Crystal	Space group	System	Theory	Remark	Result
SrRuPb2O6	R-3	-	OFR2	-	computed band gap 0.00 eV
MnFePt	Imm2	-	GGA-PBEsol	not the ground state; doubtful: the cells may be in different spin or electronic states, so their differences needn't come from the stated change	lowest optical phonon at the zone centre (negative if imaginary) 150.5 cm⁻¹
In3AlP3Sb	R3m	-	BEEF-vdW	-	lowest optical phonon at the zone centre (negative if imaginary) 32.88 cm⁻¹
HgI3	C2	-	r²SCAN	-	volume 45.1 Å³/atom
Zr2Ir3Cd2	R-3m	ε_[1-100] = +2.4%, uniaxial	HSEsol	-	density of states within about 0.2 eV of the Fermi level 0.395 states/eV per atom; energy relative to the unstrained cell 5.672 meV/atom; uniaxial stress, positive in tension 3.879 GPa
Y3Cu2Ag	P4/mmm	-	PET-MAD-S 1.6 (machine-learned potential)	-	volume 21.8 Å³/atom
NbMo4	R-3m	-	HSE	-	formation energy -0.08 eV/atom
cubic antiperovskite Mg3NSb	-	P = 4 GPa	GGA-PBEsol	without LO-TO splitting	highest zone-center phonon 497 cm-1
CdPtSn2O6	Cmmm	-	HSE	doubtful	computed band gap 0.23 eV
TiTa4	R-3m	-	r2SCAN+SOC	-	volume 17.8 Å³/atom
TeSeO4	C222_1	-	HSE	doubtful: it includes the strain energy of another functional's geometry	energy of mixing from TeO2 and SeO2 in the P41212 structure 11.87 meV/atom
BaBiO2I	I4mm	-	HSE	-	computed smallest direct gap 3.067 eV
HfZrMoRh	P4mm	-	GGA-PBEsol	without LO-TO splitting	highest zone-center phonon 216 cm-1
InAl3P2Sb2	R3m	+1.5% equibiaxial strain in (0001), other strain components zero	r2SCAN0	-	computed smallest direct gap 1.968 eV
TiPdS2	P-6m2	-	HSE	-	density of states within about 0.2 eV of the Fermi level 0.698 states/eV per atom; mean Fermi velocity 2.731 10⁵ m/s
OsGaAl	I4mm	-	GGA-PBEsol	without LO-TO splitting	highest zone-center phonon 380 cm-1